At the r²SCAN molecular dynamics level, the recoil ejection of Ru from the surface of bare Ru(10-10) surface (kick along the outward normal to the Ru atom, which has 10 Ru-Ru bonds to the surface and lies 0.68 Å below the highest atom, 0.92 nm² cell at 0 K, one trajectory after a recoil of 8.884 eV) shows a kinetic energy of Ru along the surface normal at t = 109.38 fs of 2.10 eV, a kinetic energy of Ru along the surface normal at t = 139.52 fs of 1.24 eV, a kinetic energy of Ru along the surface normal at t = 175.38 fs of 0.75 eV and a kinetic energy of Ru along the surface normal at t = 223.38 fs of 0.49 eV.